First-principles data

crystal	symmetry	lab value	functional	remark	formation energy per atom [eV/atom]
Eu3SrF4Br4	P4mm	-	PBE+U	-	-3.35
dimagnesium silicate	P3̄m1	Mg2SiO4 (Pnma): formation enthalpy = -2174 kJ/mol (298 K)	PBE+D3	doubtful: it includes the strain energy of another functional's geometry	-2.84
Li₂MnFeF₇	Imm2	-	PBE+U	-	-2.88
CaMn₂Ga₂	I4/mmm	-	vdW-DF2	doubtful: it includes the strain energy of another functional's geometry	-0.14
CsMnGeO₄	Pna2₁	-	PBE+U	-	-2.03
Ti2CuAl	P4/mmm	-	GGA-PBEsol	-	-0.24
SiGe	Pmc21	-	SCAN	-	0.02
germanium oxide	I4̄m2	GeO2 (amorphous): formation enthalpy = -128.4 kcal/mol (298 K)	DFT-LDA	-	-1.86
In₃Al₃N₂P₄	P3m1	-	GGA-PBEsol	-	-0.26
La₂CoO₄	I4/mmm	-	TPSS	doubtful: it includes the strain energy of another functional's geometry	-2.70
ZrSi₂CGe₂	Cm	-	r²SCAN	-	0.10
Hf₂TiN₃	P3̄m1	-	GGA-PBEsol	doubtful: it includes the strain energy of another functional's geometry	-1.94